compound, symmetry, case, theory, remark, result
gas-phase dissociation TeCl(OSiMe3) → TeCl + OSiMe3, -, -, PBE0-D3(BJ)//ωB97X-D3(BJ), not checked against measurements, D_0 2.74 eV
SrF2(111), -, "ligand transfer F* + Hacac → acac* + HF, which hands acac to a top Sr atom (originally bonded to 7 F), 1.29 nm² cell", HSE06-D3(BJ)//r2SCAN+rVV10, not checked against measurements, "E_ads of the reactant prior to reaction (more negative = stronger binding) -0.93 eV; energy of reaction between the separated reactants and the separated products 0.32 eV; ΔE from separated reactants to adsorbed products, prior to desorption -0.11 eV; desorption energy (E_des) of the gas-phase product 0.43 eV"
a-InGaZnO (In:Ga:Zn = 2:3:1), -, "102 O atoms, quenched, defect-free, sample ID 8", DFT (r2SCAN), not checked against measurements; a learned potential made the glass, atom-to-atom spread (1σ) of the initial-state O 1s shift 0.38 eV; minimum minus mean O 1s binding energy in the initial-state approximation -0.98 eV; max. initial-state O 1s BE shift (vs. the mean of these O atoms) 0.98 eV
interstitial Sn in a-SiCN:H with 21 at.% H, -, Fermi level at the middle of the band gap, DD-PBE0 on r2SCAN geometries, not checked against measurements; the glass is a bond-switching model; no lower charge was tried; the guest binds to a flaw of the glass in some cells, equilibrium charge state 0.00 e
protolytic elimination of HF from IrF₅I + HI to form IrF₄I₂ in the gas phase, -, -, transition-state theory with Eckart tunneling on ωB97M-V//ωB97X-D3(BJ), "this method missed its lab check on rates; overstated, as the saddle lies below the reactants; another path may be far faster; strong spin-orbit coupling is left out", decadic logarithm of the reaction rate constant in cm³ per molecule per second at 100 °C in the high-pressure limit -11.8; decadic logarithm of the reaction rate constant in cm³ per molecule per second at 200 °C in the high-pressure limit -12.0; decadic logarithm of the reaction rate constant in cm³ per molecule per second at 300 °C in the high-pressure limit -12.1; decadic logarithm of the reaction rate constant in cm³ per molecule per second at 400 °C in the high-pressure limit -12.1
low-cristobalite SiO₂(101) carrying 4.9 single (Q³) SiOH groups per 100 Å², -, "reaction Sn-O-H* + Sn(NMe2)4 → Sn-O-Sn(NMe2)3* + HNMe2 (next cycle's ligand exchange; following O-H* + SnCl4 → O-SnCl3* + HCl and then O-SnCl3* + H2O → O-SnCl2(OH)* + HCl and then O-SnCl2(OH)* + H2O → O-SnCl(OH)2* + HCl and then O-SnCl(OH)2* + H2O → O-Sn(OH)3* + HCl; the grafted Sn is bonded to one O and one OH of the surface), 1.63 nm² surface cell", r2SCAN+rVV10, the starting surface has a lower form, new Sn-O bond length in the product 2.01 angstrom
heavily doped SiGe (F-43m) with 1.56% substitution of Si by V ([V] = 3.7×10²⁰ cm⁻³), -, "ordered alloy, periodic dopants in charge state q = 0, undoped lattice parameters from r2SCAN, w/o SOC", DFT (r2SCAN), not checked against measurements, hole Fermi energy measured down from the top of the valence band 0.146 eV; EC − EF 0.973 eV
Co1 Si2, Fm3̄m, substitutional osmium impurity at the cobalt site, RPBE on r2SCAN geometries, not checked against measurements, solution energy of Os relative to bulk Os and bulk Co 1.24 eV
O vacancy plus F close to the interface between orthorhombic-phase Hf₀.₅Zr₀.₅O₂(100) and amorphous SiO₂, -, "d_int = 5.7 Å (in a-SiO₂, from interface #1)", hybrid DFT (HSE06), one site in one model, "total spin moment in charge state +1 0.00 Bohr magnetons; shortest interatomic distance from the F atom to a bonded neighbour, Si, charge state +1 1.751 angstrom; IAO charge of the F atom, charge state +1 -0.46 e"
amorphous Ga-Zn mixed oxide with a molar Ga-to-Zn ratio of 1:1, -, "O atom (neighbours Ga at 1.83 Å (which has 4 O), Zn at 1.91 Å (4 O), Zn at 1.94 Å (3 O); 3.03 Å from the defect) at an O vacancy (charge 0; the missing O was bonded to 1 Ga and 2 Zn; nearest metals Ga at 1.5 Å, Zn at 1.6 Å, Zn at 1.8 Å, Zn at 2.9 Å and Zn at 3.8 Å)", HSE06 on r2SCAN geometries, such values missed their lab check; a learned potential made the glass, ¹⁷O quadrupole coupling C_Q (eQV_zz/h) 5.74 MHz; quadrupolar asymmetry parameter ηQ 0.74
loss of one H from BH₂OC(CH₃)(CHC(CH₃)(O))* to form BHOC(CH₃)(CHC(CH₃)(O))* and H* on rhodium (100), -, -, rev-vdW-DF2, "not checked against measurements; a lower, chelated state may have been missed; a bond is so stretched that an adsorbate may be little more than its pieces", reaction energy for separately adsorbed reactants and products -0.38 eV
O vacancy occupied by one H in amorphous indium–gallium–tin–zinc oxide with In:Ga:Sn:Zn = 2:1:1:2, -, average over sites, HISS, "a learned potential made the glass; not checked against measurements; some of its traps are shallow in r2SCAN, and may ionise in a larger cell; at some sites another trap is over 1 eV lower", "(1−/1+) level's depth below the conduction band minimum -0.51 eV; E_CBM − ε(+1/-1), with any energy-lowering hop made in each charge state -0.55 eV"
amorphous InGaZnO4 of low density (4.75 g/cm³), -, "O atom (neighbours In at 2.08 Å (which has 5 O), In at 2.08 Å (5 O), In at 2.12 Å (5 O)), defect-free, quenched sample 7, 1 eV broadening, energy scale calibrated to ZnO's measured peak", r2SCAN with half a core hole, such values missed their lab check; a learned potential made the glass, leading-edge position of the O K-edge XAS at σ_abs = 0.25 Mb 531.50 eV; centroid energy of the O K-edge absorption spectrum between 528 and 548 eV 538.53 eV; position of the 1st of 3 absorption peaks at the O K edge 533.3 eV; position of the 2nd of 3 oxygen K-edge absorption peaks 539.8 eV; energy of the 3rd of 3 absorption maxima at the oxygen K edge 544.2 eV
(1̄11) face of bare monoclinic ZrO₂, -, "ordered monolayer of the phosphonic acid C12H24F3O3P (R-PO(OH)2 → RPO3H* + H*, R = 12,12,12-trifluorododecyl, H* on a surface anion), 4.51 molecules/nm², 2 per cell", r2SCAN+rVV10 on rev-vdW-DF2 geometries, "this kind of calculation missed its lab check; such changes were mostly too negative; a proton has passed between the heads, so the equation gives their average form", "ΔWF upon coating (vacuum-level offset, band bending not included) 0.87 eV"
bixbyite In2O3, Ia-3, "Mo on In's site next to a vacancy of In, on the In site with 6 O neighbours at a mean 2.18 Å and the In site with 6 O neighbours at a mean 2.19 Å, net spin 1 μB at charge +1 and 0 μB at charge 0", DD-r2SCAN, one charge is never the lowest (negative U), total mass-weighted distortion ΔQ (+1/0) 3.01 amu^½ Å; maximum atomic displacement between charge states +1 and 0 0.17 angstrom
excess nitrogen atom in a-TaC, -, "in one cell, at the highest saddle of the easiest endless path, with nearby atoms C 1.46, Ta 1.93, Ta 1.96, Ta 2.46 Å away", DFT (r2SCAN), a learned potential made the glass, Bader atomic charge q(N) -1.45 e; approx. partial volume V_N 9.0 Å3; maximum host-atom displacement (Ta atom) 0.41 angstrom
HfO2, Pca21, "F on O's site next to Sc on Hf's site, charge -1, spin 1/2, on the O site with 3 Hf at a mean 2.10 Å, about C1 symmetry, nucleus: Hf with 7 O at 2.04 to 2.26 Å, 3.25 Å from the atom with the most spin", hybrid DFT (HSE06), "hardly checked against measurements for such a metal; this charge is never the stable one; the electron may be partly the host's own; the orbital term is left out, and may be large; the isotropic part lacks core polarization", principal component of A(¹⁷⁷Hf) with the smallest absolute value -6.75 MHz; ¹⁷⁷Hf HFC principal value Aii (second largest in magnitude) -10.9 MHz; hafnium-177 hyperfine interaction tensor eigenvalue farthest from zero 16.1 MHz
BCl₃ on clean Si(111)-(2×2) with adatoms and rest atoms, -, "molecular adsorbate, areal density 0.65 nm⁻²", ωB97M-V//r2SCAN+rVV10, "the same calculation in r2SCAN+rVV10 missed its lab check; at best metastable, as a reacted form is lower in r2SCAN+rVV10", adsorption energy (negative if bound) -1.61 eV
the reaction 1/2 [ScCl3]2(g) + 4 SiH4(g) → ScSi(s) + 3 SiH3Cl(g) + 7/2 H2(g), -, -, RPBE//rev-vdW-DF2, "this method missed its lab check, putting depositions too far uphill", "electronic contribution to the reaction energy 1.51 eV; free energy change of the reaction at 200 °C, 1 bar of each gas 0.43 eV; free energy change of the reaction at 300 °C, 1 bar of each gas 0.22 eV; free energy change of the reaction at 400 °C, 1 bar of each gas 0.00 eV"
amorphous In-Zn mixed oxide with a molar In-to-Zn ratio of 1:2, -, "O atom (bonded to 1 In and 2 Zn; to 2 In and 2 Zn without the defect; 3.81 Å from the defect) at an O vacancy holding one H (charge +1; as H on metal; the missing O was bonded to 2 In and 1 Zn; nearest metals Zn at 1.8 Å, In at 2.0 Å, In at 2.3 Å, In at 3.2 Å and Zn at 3.5 Å)", HSE06 on r2SCAN geometries, such values missed their lab check; a learned potential made the glass, ¹⁷O quadrupole coupling C_Q (eQV_zz/h) 3.58 MHz
theta-Al2O3, C2/m, "F on O's site next to Mg on Al's site, in its lowest form at each charge", hybrid DFT (HSE06), not checked against measurements, "defect relaxation volume for q = 0 5.7 Å3; formation energy sensitivity to equibiaxial tensile strain in the (001) plane for the defect with charge 0, ∂E_form/∂ε -125 meV/%; ∂E_form/∂ε for [100] uniaxial loading with free lateral relaxation, tensile strain positive, charge 0 -24 meV/%"
reaction Ru(chd)(CO)3* + O* → Ru(cyclo[CH2CHCHCHCHCH])(CO)3* + OH* on Ru(10-15) precovered with 5.9 O per nm², -, "1.69 nm² cell, chd: 1,3-cyclohexadiene", r2SCAN+rVV10//rev-vdW-DF2, "the same calculation in rev-vdW-DF2 missed its lab check on clean surfaces' barriers; a ligand is bound by another atom than usual; the layer rearranges into a higher form than its reference, and a lower one may exist; an adsorbed state may be short-lived; the search may have missed a lower arrangement of the layer", transition-state energy relative to the separately adsorbed reactants 1.23 eV
cleavage of the In–N bond by HCl in water for the In(OH)₂(H₂O)-NH₂ cluster model of InN, -, "extra explicit H2O: 3, etchant: 1 mol/L, preassociated, pathway: metal binds incoming ligand first", ωB97M-V/SMD//B3LYP-D4, "this method missed its lab check; the metal has fewer neighbors than in many solids, so may react far more easily than its film; the metal may hold too few waters; ωB97M-V's barriers on metals are below measured ones", activation free energy at 25 °C (largest rise from the reactants or any earlier minimum) 49.9 kJ mol⁻¹; log10 of the per-bond transition state theory rate in s⁻¹ at 25 °C with 1 M preformed etchant complex 4.0
Ir, Fm3̄m, "decohesion at a (111) layer of interstitial boron atoms, 3.91 B atoms/nm² (1 per 4 primitive surface cells), charge-neutral supercell, cleaved between atomic layers 2.22 Å apart", PBEsol on rescaled r2SCAN geometries, not checked against measurements, W_sep(with B) − W_sep(pure) per B atom for rigid cleavage -0.87 eV; rigid-block cohesive strength estimated at the separation of maximum traction in r2SCAN 38.3 GPa; relative change in cohesive strength vs. the pure crystal (estimated at the r2SCAN peak-stress separation) -14.3 %